Relaxed structures from a DFT study of SiFI adsorbed on Si-terminated Mo5Si3(110)

They can include metastable forms and reference structures, such as a clean host or a free molecule. Learned potentials proposed many of the starting structures, and made any amorphous part.

A slab (FIMo30Si25), relaxed in rev-vdW-DF2 with the first 21 atoms held:
57
Lattice="10.0396 0 0 -0.743 10.012 0 0 0 22.5" pbc="T T F"
Si 9.141 0.834 6
Si 7.344 2.503 6
Si 5.547 4.172 6
Si 3.75 5.84 6
Si 1.953 7.509 6
Si 0.156 9.178 6
Mo 6.842 0.161 7.01
Mo 1.4 1.508 7.01
Mo 3.248 3.498 7.01
Mo 7.846 4.845 7.01
Mo -0.346 6.835 7.01
Mo 4.251 8.183 7.01
Si 4.121 0.834 7.129
Si 0.527 4.172 7.129
Si 6.973 7.509 7.129
Mo 8.93 2.409 8.058
Mo 5.758 2.597 8.058
Mo 5.335 5.746 8.058
Mo 2.164 5.935 8.058
Mo 1.741 9.083 8.058
Mo 8.61 9.272 8.058
Mo 5.005 0.014 9.418
Si 0.784 0.846 9.406
Si 7.471 0.829 9.38
Mo 3.236 1.656 9.437
Mo 1.413 3.349 9.437
Si 3.863 4.161 9.406
Si 7.217 4.175 9.381
Mo -0.355 4.991 9.42
Mo 7.854 6.69 9.426
Si 0.276 7.512 9.381
Si 3.631 7.506 9.38
Mo 6.093 8.326 9.425
Mo 8.948 2.42 10.729
Mo 5.736 2.582 10.73
Mo 5.341 5.749 10.725
Mo 2.154 5.915 10.729
Mo 1.755 9.106 10.73
Mo 8.607 9.267 10.725
Mo 6.84 0.154 11.735
Mo 7.852 4.848 11.737
Mo -0.348 6.829 11.737
Mo 4.258 8.186 11.735
Si 4.149 0.808 11.808
Si 0.507 4.19 11.804
Si 6.975 7.507 11.833
Mo 1.368 1.47 11.872
Mo 3.283 3.533 11.873
Si 7.34 2.5 12.745
Si 1.955 7.513 12.745
Si 9.112 0.837 12.775
Si 5.581 4.17 12.771
Si 3.745 5.869 12.775
Si 0.159 9.144 12.771
Si 2.355 2.474 13.938
F 1.457 3.308 15.005
I 3.817 1.117 15.457

A slab (FIMo30Si25), relaxed in rev-vdW-DF2 with the first 21 atoms held:
57
Lattice="10.0396 0 0 -0.743 10.012 0 0 0 22.5" pbc="T T F"
Si 9.141 0.834 6
Si 7.344 2.503 6
Si 5.547 4.172 6
Si 3.75 5.84 6
Si 1.953 7.509 6
Si 0.156 9.178 6
Mo 6.842 0.161 7.01
Mo 1.4 1.508 7.01
Mo 3.248 3.498 7.01
Mo 7.846 4.845 7.01
Mo -0.346 6.835 7.01
Mo 4.251 8.183 7.01
Si 4.121 0.834 7.129
Si 0.527 4.172 7.129
Si 6.973 7.509 7.129
Mo 8.93 2.409 8.058
Mo 5.758 2.597 8.058
Mo 5.335 5.746 8.058
Mo 2.164 5.935 8.058
Mo 1.741 9.083 8.058
Mo 8.61 9.272 8.058
Mo 5.004 0.014 9.428
Si 0.773 0.835 9.384
Si 7.47 0.829 9.382
Mo 3.24 1.657 9.431
Mo 1.409 3.349 9.42
Si 3.867 4.176 9.381
Si 7.205 4.184 9.375
Mo -0.358 4.989 9.423
Mo 7.849 6.69 9.432
Si 0.284 7.501 9.38
Si 3.63 7.499 9.38
Mo 6.089 8.324 9.432
Mo 8.953 2.424 10.727
Mo 5.731 2.583 10.717
Mo 2.165 5.91 10.743
Mo 1.758 9.118 10.718
Mo 8.594 9.25 10.739
Mo 5.318 5.75 10.778
Mo 6.829 0.149 11.736
Mo 7.877 4.855 11.709
Mo -0.353 6.818 11.728
Mo 4.266 8.229 11.726
Si 4.122 0.839 11.839
Mo 1.397 1.498 11.759
Mo 3.247 3.477 11.815
Si 0.532 4.172 11.8
Si 6.97 7.506 11.841
Si 7.339 2.493 12.733
Si 1.946 7.525 12.716
Si 9.141 0.835 12.77
Si 5.6 4.156 12.757
Si 0.158 9.172 12.766
Si 3.778 5.925 12.894
Si 2.954 3.984 14.199
F 3.905 3.548 15.434
I 0.866 4.588 15.432

A slab (FIMo30Si25), relaxed in rev-vdW-DF2 with the first 21 atoms held:
57
Lattice="10.0396 0 0 -0.743 10.012 0 0 0 22.5" pbc="T T F"
Si 9.141 0.834 6
Si 7.344 2.503 6
Si 5.547 4.172 6
Si 3.75 5.84 6
Si 1.953 7.509 6
Si 0.156 9.178 6
Mo 6.842 0.161 7.01
Mo 1.4 1.508 7.01
Mo 3.248 3.498 7.01
Mo 7.846 4.845 7.01
Mo -0.346 6.835 7.01
Mo 4.251 8.183 7.01
Si 4.121 0.834 7.129
Si 0.527 4.172 7.129
Si 6.973 7.509 7.129
Mo 8.93 2.409 8.058
Mo 5.758 2.597 8.058
Mo 5.335 5.746 8.058
Mo 2.164 5.935 8.058
Mo 1.741 9.083 8.058
Mo 8.61 9.272 8.058
Mo 5.001 0.013 9.413
Si 0.776 0.836 9.372
Si 7.454 0.849 9.379
Mo 3.241 1.662 9.421
Mo 1.418 3.355 9.421
Si 3.881 4.18 9.401
Si 7.196 4.176 9.382
Mo -0.357 4.988 9.413
Mo 7.856 6.694 9.43
Si 0.295 7.497 9.379
Si 3.632 7.485 9.383
Mo 6.094 8.33 9.43
Mo 8.951 2.423 10.727
Mo 1.754 9.106 10.727
Mo 8.59 9.251 10.731
Mo 5.743 2.58 10.767
Mo 5.354 5.766 10.802
Mo 2.148 5.919 10.767
Mo 6.843 0.154 11.728
Mo 1.387 1.494 11.716
Mo 7.924 4.857 11.704
Mo -0.353 6.835 11.728
Mo 4.258 8.262 11.704
Si 4.132 0.836 11.789
Mo 3.241 3.49 11.832
Si 0.527 4.183 11.789
Si 6.968 7.504 11.847
Si 9.152 0.828 12.768
Si 7.399 2.499 12.764
Si 5.668 4.162 12.807
Si 3.731 5.96 12.806
Si 1.944 7.564 12.764
Si 0.148 9.188 12.768
I 2.694 2.903 14.602
Si 4.448 4.791 14.681
F 4.828 5.199 16.196

A slab (FIMo30Si25), relaxed in rev-vdW-DF2 with the first 21 atoms held:
57
Lattice="10.0396 0 0 -0.743 10.012 0 0 0 22.5" pbc="T T F"
Si 9.141 0.834 6
Si 7.344 2.503 6
Si 5.547 4.172 6
Si 3.75 5.84 6
Si 1.953 7.509 6
Si 0.156 9.178 6
Mo 6.842 0.161 7.01
Mo 1.4 1.508 7.01
Mo 3.248 3.498 7.01
Mo 7.846 4.845 7.01
Mo -0.346 6.835 7.01
Mo 4.251 8.183 7.01
Si 4.121 0.834 7.129
Si 0.527 4.172 7.129
Si 6.973 7.509 7.129
Mo 8.93 2.409 8.058
Mo 5.758 2.597 8.058
Mo 5.335 5.746 8.058
Mo 2.164 5.935 8.058
Mo 1.741 9.083 8.058
Mo 8.61 9.272 8.058
Mo 5.007 0.012 9.437
Si 0.772 0.84 9.38
Si 7.459 0.822 9.406
Mo 3.238 1.654 9.418
Mo 1.407 3.355 9.425
Si 3.868 4.174 9.38
Si 7.224 4.169 9.38
Mo -0.355 4.991 9.427
Mo 7.855 6.689 9.42
Si 0.283 7.506 9.381
Si 3.637 7.518 9.406
Mo 6.087 8.331 9.437
Mo 8.932 2.415 10.724
Mo 5.744 2.574 10.729
Mo 5.345 5.765 10.729
Mo 2.159 5.933 10.725
Mo 1.764 9.099 10.73
Mo 8.592 9.261 10.729
Mo 1.403 1.515 11.735
Mo 3.242 3.494 11.734
Mo 7.846 4.851 11.736
Mo -0.353 6.835 11.737
Si 4.095 0.859 11.81
Si 0.525 4.175 11.833
Si 6.992 7.49 11.802
Mo 6.875 0.2 11.871
Mo 4.215 8.147 11.874
Si 5.543 4.167 12.746
Si 0.16 9.182 12.745
Si 9.172 0.834 12.775
Si 7.339 2.536 12.772
Si 3.753 5.809 12.776
Si 1.918 7.511 12.772
Si 5.144 9.209 13.936
F 6.041 8.38 15.006
I 4.428 0.562 15.452
